Computed values

PBEsol on HSE06 geometries run on C in Fd-3m, Pt on C's site, charge +1, spin 1/2, about C3v symmetry, nucleus: Pt with 7 C at 1.86 to 2.52 Å, part of the defect, 1.86 Å from the atom with the most spin finished: net spin on the atom (in its Voronoi cell) = 0.228 electrons
r²SCAN+rVV10 run on hydroxylated monoclinic HfO2(-111), with 2.3 terminal OH and 2.3 bridging OH per nm², surface O atom (bonded to 3 Hf, and to Zn of the adsorbate; 1.4 Å below the adsorbate-free surface's top heavy atom) beside intact adsorbed ZnMe2, coverage 0.76 per nm² finished: shortest bond length O-Hf = 2.14 Å, longest bond length O-Hf = 2.22 Å, bond length O-Zn (to the adsorbate) = 2.12 Å
PBEsol run on amorphous SiO2 with a surface OH density of 4.1 nm⁻², band of the bend of OH bonded to Si (mixed with the Si-O stretch of OH bonded to Si; 2 modes per cell) at the reacting site before the step O-H* + O-HfI3* → (O)2HfI2* + HI (earlier: HfI4 binds at O-H and loses I as HI), cell area 1.5 nm² (remark: not checked against measurements; one small patch, and a learned potential made the glass) finished: infrared intensity (per cell, field normal to the surface) = 19 km/mol
HSE06 run on 4H-SiC in P63mc, Si on C's site next to interstitial O, 4H polytype, charge -1, spin 1/2, on the hexagonal site of C, about Cs symmetry, nucleus: C with 4 Si at 1.86 to 1.89 Å, 3.28 Å from the atom with the most spin (remark: this charge is never the stable one) finished: isotropic ¹³C hyperfine coupling a = 29.6 MHz, axial ¹³C hyperfine coupling b (A∥ = a + 2b) = 4.69 MHz, net spin on the atom (in its Voronoi cell) = 0.048 electrons, net s spin on the atom (in its PAW sphere) = 0.005 electrons, net p spin on the atom (in its PAW sphere) = 0.024 electrons